formula  symmetry  case  method  remark  result
amorphous Si3N4, surface groups: 4.3 NH2/nm² + 4.3 NH/nm²  -  reaction N-H* + MoO2Cl2 → N-MoO2Cl* + HCl at a full inhibitor layer of 1,2-ethanedithiol (bound by ethanedithiol + NH2* → C2H5S2* + NH3; 3.4 per nm²), less one molecule per cell,, lateral cell area 1.16 nm², under 10 Pa of gas  transition-state theory on ωB97M-V//r2SCAN+rVV10  not checked against measurements; an unconfirmed saddle; its edge-sharing tetrahedra may be unusually reactive; one patch of a glass that a learned potential made; the reference layer relaxed to a lower form; the slab has a lower form; with estimated vibrations  log10 of the site-normalised net rate (s⁻¹) at 250 °C, parallel reactions not considered -1.6; log10 of the site-normalised net rate (s⁻¹) at 400 °C, parallel reactions not considered -1.7; log10 of the site-normalised net rate (s⁻¹) at 550 °C, parallel reactions not considered -1.6
O interstitial close to the Si(110)/SiO2 interface  -  0.7 Å into the Si from interface 1, bonded to 2 Si at charge 0, Fermi level at the VBM of Si, against O2 molecules  HISS  one site in one model; not checked against measurements  defect formation energy in charge state 0 -3.20 eV
GeSi3  P-4m2  substitutional niobium impurity at the germanium site (Nb_{Ge}), chemically ordered alloy  DFT-r2SCAN  -  nearest-neighbour Nb–Si distance, charge state +1 2.45 Å; niobium displacement from the lattice site in the +1 charge state 0.89 Å; nearest-neighbour Nb–Si distance, charge state 0 2.48 Å; niobium displacement from the lattice site in the 0 charge state 0.60 Å; nearest-neighbour Nb–Si distance, charge state -1 2.50 Å; niobium displacement from the lattice site in the -1 charge state 0.02 Å
ZrNiSb  Pnma  relaxed using the r2SCAN functional, b the shortest axis and c the longest  r2SCAN + Boltzmann transport with a constant mean free path  this method missed its lab check  ordinary Hall coefficient R0 at 295 K in a weak field parallel to a (negative for electron-like carriers) 5.45 ×10⁻¹⁰ m³/C; ordinary low-field Hall coefficient RH for B ∥ b at 295 K (negative for electrons) 3.49 ×10⁻¹⁰ m³/C; low-field ordinary Hall coeff. (295 K, B ∥ c, n-type negative) 1.94 ×10⁻¹⁰ m³/C; direction-averaged ordinary low-field Hall coefficient RH at 295 K (negative for electrons) 3.63 ×10⁻¹⁰ m³/C
vacancy-compensated Zn-doped Pca2₁ ZrO2, Zn on 3.12% of cation sites and vacancies on 1.56% of O sites  -  (001) film, 0% epitaxial strain, one Zr31ZnO63 SQS supercell  DFT-PBEsol  not checked against measurements  cell parameter a 5.251 Å; b-axis lattice parameter 5.049 Å; c 5.083 Å
hydrogenated a-Si containing 10 atomic percent hydrogen (represented by H12Si108)  -  reaction Si-Si + H2O → Si-OH + H-Si of one molecule with one Si-Si bond, at one representative 2.35 Å bond, attacked Si coordinated to 4 Si, leaving Si coordinated to 4 Si at 98°, 100° and 102° to that bond  r2SCAN+rVV10  a learned potential made the glass; other bonds change too; some cells of the glass have a lower form; the highest of 3 saddles  transition-state ΔZPE with respect to the free molecule and the bare glass -0.10 eV
O adatom on Rh(111) precovered with 4.0 C atoms per nm²  -  slab cell with a surface area of 1.01 nm²  optB88-vdW//rev-vdW-DF2  the same calculation in rev-vdW-DF2 missed its lab check on clean surfaces  formation energy w.r.t. H2O(g) + H2(g) 0.49 eV; change in adsorption energy relative to the clean surface (positive = weaker binding) 0.33 eV
Re2Al  I4/mmm  aluminum interstitial (Al_{i}), near-⟨01-1⟩ Al-Re split interstitial on the Re site  r2SCAN + dilute-defect thermodynamics with r2SCAN vibrations  not checked against measurements  log10 of the equilibrium defect concentration per lattice site at 400 °C in the stoichiometric crystal -53.6; base-10 logarithm of the equilibrium number of defects per lattice site at 400 °C in off-stoichiometric material with 0.2 at.% excess aluminum -48.8; base-10 logarithm of the equilibrium number of defects per lattice site at 400 °C in off-stoichiometric material with 0.2 at.% excess rhenium -58.4
hydrogen interstitial (H_i) in low-density amorphous InGaZnO4, density 5.24 g/cc  -  +1 charge state, OH with O bonded to In×3 (2.14/2.38/2.44 Å), d(H···O) = 1.66 Å to the next O  DFT-r2SCAN  a learned potential made the glass; this method's wavenumbers just missed their lab check  harmonic O–H stretch wavenumber 2981 1/cm; O-H bond length 1.002 Å; QB(H) 0.61 e
monoclinic HfO2(010) between TiN(001) electrodes  -  O atom (bonded to 3 Hf at 2.06 to 2.18 Å; 4.4 Å into the monoclinic HfO2(010) from the electrode's outer plane) in a stack  LAK ΔSCF on r2SCAN geometries  atoms' shifts narrowly missed their lab check; one small model of the interface; the stack has a lower, rebuilt form; the oxide's binding energies are probably too high  O 1s core-level binding energy referenced to EF and calibrated against one experimental peak 531.72 eV
the reaction (CH3)2NNH2* → N(CH3)2* + NH2* on N-terminated ε-TaN(10-11)  -  -  harmonic transition-state theory on r2SCAN+rVV10//rev-vdW-DF2  the same calculation in rev-vdW-DF2 missed its lab check on barriers  log10(kf/s⁻¹) at 200 °C 9.9; log10(kf/s⁻¹) at 300 °C 10.5; log10(kf/s⁻¹) at 400 °C 11.0; log10(k_rev/s⁻¹) at 300 °C, per site at unit coverages -20.8; log10 of the reactive sticking coefficient at 300 °C 0.0
amorphous oxide with a metal composition of In:Ga:Zn = 4:2:3  -  O atom (bonded to 3 In and 1 Zn at 1.99 to 2.28 Å), defect-free quenched configuration #4  r2SCAN with semicore states  such values missed their lab check; a learned potential made the glass  ¹⁷O NMR quadrupolar coupling parameter C_Q 2.11 MHz
the reaction Al(CH3)I* → Al(CH3)* + I* on Al-terminated Al3Ti(110)  -  -  RPBE//rev-vdW-DF2  -  reaction barrier measured from the adsorbed reactant 0.04 eV
reaction Co(CH2CHCH2)(CO)3* → Co(CH2CHCH2)(CO)2* + CO* on Co/Si-terminated CoSi(100) precovered with 3.8 CO per nm²  -  slab cell with a surface area of 1.56 nm²  rev-vdW-DF2  this method puts whole depositions too far uphill; an adsorbed state may be short-lived  reaction energy E_rxn, non-interacting separate adsorbates -1.81 eV
GaF3(01-12) at its sixfold site  -  reaction Ga(CH3)* + F* + Al(CH3)3(g) → Ga(CH3)2* + AlF(CH3)2(g) at a top Ga atom (originally bonded to 6 F), 2.01 nm² cell  r2SCAN+rVV10  not checked against measurements; a state may be metastable  ligand uptake energy (negative = exothermic) -0.26 eV
H2S adsorbate on chlorinated P2_1/c HfO2(-111), 2.3 terminal and 6.9 bridging Cl nm⁻²  -  coverage 0.76 × 10¹⁴ cm⁻², molecular state  r2SCAN+rVV10  not checked against measurements  Ead (negative values indicate attraction to the surface) -0.25 eV
otherwise hydrogen-terminated 4H-SiC(0001) surface  -  reaction CH3* + H* → CH2* + H2(g) (elimination from an adsorbed fragment; the group's H leaves with the other site's H, and its C atom bonds to that site) at two neighbouring top atoms (Si-CH3 and Si-H), A_cell = 0.98 nm²  HSE06-D3(BJ)//r2SCAN+rVV10 with a CCSD(T) cluster correction  not checked against measurements  Ea 4.07 eV; Ea,rev (from adsorbed products) 1.37 eV
polar orthorhombic (Pca21) HfO2 with Sn on 6.25% of the cation sites  -  stress-free, one quasi-random Hf30Sn2O64 cell  DFT-r2SCAN  not checked against measurements  bulk modulus (Voigt–Reuss–Hill average) 202 GPa; Hill shear modulus, GH 114 GPa
aqueous conversion of [MoO2(C4H3O6)(OH)(H2O)]²⁻ (octahedral, singlet, ligand bound by 1 alcohol O and 1 carboxyl O, protonated at alcohol O) to [MoO2(C4H3O6)(OH)]²⁻ (octahedral, singlet, ligand bound by 1 alcohol O and 2 carboxyl O, protonated at alcohol O)  -  balanced by liquid water; ligand, in any protonation state: L-tartrate  ωB97M-V/SMD//B3LYP-D4 with 12 explicit outer waters and a learned potential's vibrations  not checked against measurements; unsure by about 10 kJ/mol  standard Gibbs energy change at 25 °C 2.0 kJ mol⁻¹
3-layer MoS2 nanosheet with AbA CaC AbA interlayer registry  -  stacking read from the bottom up, capitals denote anions, electrostatically doped in a symmetric double-gate geometry, carrier temperature 300 K, ions clamped  DFT (LDA)  not checked against measurements  proportion of carriers residing in layer 1 from the bottom for a total sheet electron density of 1×10¹³ cm⁻² 0.23; proportion of carriers residing in layer 2 from the bottom for a total sheet electron density of 1×10¹³ cm⁻² 0.54; proportion of carriers residing in layer 3 from the bottom for a total sheet electron density of 1×10¹³ cm⁻² 0.23; proportion of carriers residing in layer 1 from the bottom for a total sheet electron density of 3×10¹³ cm⁻² 0.25; proportion of carriers residing in layer 2 from the bottom for a total sheet electron density of 3×10¹³ cm⁻² 0.49; proportion of carriers residing in layer 3 from the bottom for a total sheet electron density of 3×10¹³ cm⁻² 0.25
Al(hfac)I2 adsorbed on Al-terminated θ-CuAl2(001)  -  hfac: hexafluoroacetylacetonate  rev-vdW-DF2  this method missed its lab check; an adsorbate has partly split; some starts fell apart, so it may be short-lived  adsorption energy, with more negative values meaning stronger binding -3.00 eV; formation energy (against Al(s), HI(g), H2O(g), CH4(g), HF(g) and H2(g)) 3.11 eV
gaseous SiMe(NCO)  -  name: (isocyanato)(methyl)silicon  binary-encounter-Bethe (BEB) theory on Hartree-Fock orbitals with an ωB97M-V threshold  not checked against measurements  electron-impact TICS at 10 eV 0.305 Å²; electron-impact TICS at 12 eV 0.765 Å²; electron-impact TICS at 15 eV 1.63 Å²; electron-impact TICS at 20 eV 3.67 Å²; electron-impact TICS at 30 eV 6.85 Å²; electron-impact TICS at 50 eV 9.51 Å²
Si  -  boron–iron complex (B_{Si}–Fe_{i}), charge +1, spin 2, about Cs symmetry, nucleus: B with 4 Si at 2.10 to 2.17 Å and 1 Fe at 2.17 Å, part of the defect, 2.17 Å from the atom with the most spin  r2SCAN on HSE06 geometries  -  nuclear quadrupole coupling constant of ¹¹B -0.59 MHz; spin-up minus spin-down electron count in the atom's Voronoi cell 0.080 electrons
Ge(111), with one Cl on each top Ge atom  -  etch step (*Ge)3GeCl + H(g) → (*Ge)2GeHCl + *Ge• (H• breaking the Ge-Ge back bond), 1.25 nm² cell  HSE06-D3(BJ)//r2SCAN+rVV10 with a ωB97M-V cluster correction  r2SCAN+rVV10 missed its lab check on barriers; its electronic state is in doubt; semilocal DFT tends to lower or remove radicals' barriers; the saddle may be that of another motion  Ea,rev 0.91 eV
SiMe3(NEt2) adsorbed on bare monoclinic WO3(001)  -  coverage 0.92 per nm², reacted: its Si on 1 O, rearranged, and in the adsorbate 1 Si-C bond opened and 1 C-N bond formed  rev-vdW-DF2//r2SCAN+rVV10  not checked against measurements; electrons probably enter the slab's conduction band, so it's sensitive to the cell and method; other products may be lower  adsorption energy of the reacted state relative to the gas-phase molecule (negative if exothermic) -2.26 eV
one K atom on a substrate-free 1T-TiS2 single layer with an isolated S vacancy in the upper atomic plane of S  -  -  r2SCAN+rVV10  not checked against measurements  Eb(top→bottom) through the sheet, referenced to the landing site 4.82 eV; bottom-to-top penetration barrier (Eb) from the as-landed adsorbed state 4.80 eV
reaction of HCl with Si(OH)2F–OSi(OH)3 (model compound for SiO2) that cleaves the Si–O linkage in aqueous solution  -  associative mechanism, 3 additional explicit waters, preformed etchant complex at 1 mol/L  PBE0-D3(BJ)/SMD//B3LYP-D4  this method missed its lab check  G_rel of the reactant complex (RC) at 25 °C, with the infinitely separated reactants set to zero -6.7 kJ mol⁻¹; relative Gibbs energy of the intermediate adduct (25 °C, separated reactants taken as zero) 75.3 kJ mol⁻¹; ΔG of TS2 vs. separated reactants (Si–O cleavage, 25 °C) 84.9 kJ mol⁻¹; relative free energy of the product complex (PC) at 25 °C, with the sum of the isolated reactants set to zero 55.7 kJ mol⁻¹
Ir(cyclo[CCHCHCHCH])(CO)2 adsorbed on Al/Ir-terminated IrAl(110)  -  -  RPBE//rev-vdW-DF2  the same calculation in rev-vdW-DF2 missed its lab check  E_f (vs. Ir(s), CH4(g), H2O(g), H2(g)) 9.95 eV
gaseous TeMe(NHMe)  -  name: methyl(methylamido)tellurium  CCSD(T)//ωB97X-D3(BJ)  not checked against measurements; the ion is at best metastable  EA_adiab 0.00 eV; vertical photodetachment energy of the anion 1.09 eV
gaseous FeCl3⁻  -  quintet, anion of: iron trichloride  ωB97X-D3(BJ)  -  zero-point energy EZP 0.083 eV
LuPdSn  P-62m  DFT-r2SCAN optimised crystal structure  LAK + Boltzmann transport with a constant relaxation time  the same calculation in r2SCAN missed its lab check on Hall coefficients for a constant mean free path; so anisotropic that a polycrystal's value can lie far from the mean  ordinary Hall coefficient R0 at 295 K in a weak field parallel to a (negative for electron-like carriers) 1.81 ×10⁻¹⁰ m³/C; low-field ordinary Hall coeff. (295 K, B ∥ c, n-type negative) 31.7 ×10⁻¹⁰ m³/C; direction-averaged ordinary low-field Hall coefficient RH at 295 K (negative for electrons) 11.8 ×10⁻¹⁰ m³/C
junction in which an hcp titanium (0001) film of 4 atomic planes joins two bcc tungsten (110) surfaces  -  layers bottom-up, 15:14:15 surface cells, max. strain 1.3%, close-packed directions parallel  DFT-r2SCAN  an idealized interface  Ti–W interlayer distance (W on top) 2.29 Å; smallest Ti–W nearest-neighbour separation across the upper Ti/W interface 2.68 Å